compound, system, method, remark, ΔE_TS relative to the clean surface (gas-phase reference for both) [eV]
HCOOH* decomposition to CHOH* + O* over Ru(10-15) in the presence of coadsorbed ethylcyclopentadienyl (EtCp) at 1.8 nm⁻², in-plane cell area 1.69 nm², optB88-vdW//rev-vdW-DF2, the same calculation in rev-vdW-DF2 missed its lab check on clean surfaces' barriers; the clean surface was searched harder than the layer; the clean surface's cell may differ in width, 0.04
breakdown of Al(CH3)3* into Al(CH3)2* and CH3* on an Mo(321) surface carrying a preadsorbed Al layer of 5.4 atoms per nm², in-plane cell area 1.11 nm², optB88-vdW//rev-vdW-DF2, "the same calculation in rev-vdW-DF2 missed its lab check on clean surfaces' barriers; the barrier may be too low, as DFT didn't follow the whole path; the clean surface's value is doubtful", 0.85
elementary step Rh(MeNC(Me)NMe)(CO)2* → Rh(CH3NC(CH3)NCH2)(CO)2* + H* on an O-precovered (10.2 nm⁻²) Rh(111) slab, "1.57 nm² cell, Me-amd: N,N'-dimethylacetamidinate", optB88-vdW//rev-vdW-DF2, the same calculation in rev-vdW-DF2 missed its lab check on clean surfaces' barriers; it binds differently on the clean surface, 1.58
reaction Ir(hfac)(CO)2* → Ir(hfac)(CO)* + CO* on Ir(211) precovered with 2.2 B per nm², "1.82 nm² cell, hfac: hexafluoroacetylacetonate", RPBE//rev-vdW-DF2, it binds differently on the clean surface, 0.43